[vdW-DF-cx] AlB3As4 (Imm2, orthorhombic) (remark: doubtful): electronic density of states near the Fermi level (within about 0.2 eV) = 0.059 states/eV per atom
[PET-OMat-S (machine-learned potential)] ordered GaP0.625As0.375 (Pm, monoclinic): shear modulus (VRH average) = 43.71 GPa, E_Hill = 107.9 GPa
[HSE06] Hf2TaTiO8 (Pm, monoclinic): magnetic moment = 0.08 Bohr magnetons per atom
[HSE06] PdTaVS6, sheet: computed band gap = 0.00 eV
[LDA] ordered Mg0.125Zn0.875O (Pm, monoclinic): hole effective mass (harmonic mean over directions) = 0.553 m0
[PBE] CdZn2Te3 (P6_3mc, hexagonal): volume per atom = 32.0 Å³ per atom
[PBEsol] ordered Ga0.5Al0.5N (P-4m2, tetragonal): lattice parameter a = 3.141 Å, unit cell dimension c = 8.851 Å, theoretical density = 4.743 g/cm3, mean distance to the closest neighbouring atom = 1.914 Å
[PBEsol] ordered Na0.6Li0.4F (R-3m, rhombohedral), uniaxially strained by +4.5% along [0001] (remark: doubtful): hole effective mass (harmonic mean over directions) = 2.658 m0
[PBEsol] ordered SrZr0.5Ti0.5O3 (I4/m, tetragonal): structural energy difference relative to the Pmm2 form = -30.82 meV/atom
[r2SCAN] ordered Hf0.25Ti0.75Si (Pmmm, orthorhombic), under an applied pressure of 2.5 GPa: maximum distance from Hf to its first-shell neighbors = 2.908 Å, dilatation ΔV/V = -1.890 %
[PBEsol] ordered Hf0.75Ti0.25N (P2_1/m, monoclinic): electronic density of states near the Fermi level (within about 0.4 eV) = 0.327 states/eV per atom
[r2SCAN] ordered HgS0.25Se0.25Te0.5 (P3m1, trigonal), constrained to the Cd4SSeTe2 lattice: mean distance to the closest neighbouring atom = 2.687 Å, average distance from the Hg site to its 4 nearest neighbors = 2.727 Å